Calculated properties

Q: What does DFT (r2SCAN) give for the Si-In pair (SiGa–InGa) in wurtzite gallium mononitride (charge +1, C1 symmetry, local vibrational mode: the 5th highest of 7, in a phonon gap)?
A: The angle of the mode eigenvector to the crystallographic c axis at the defect's silicon atom is 86 degrees.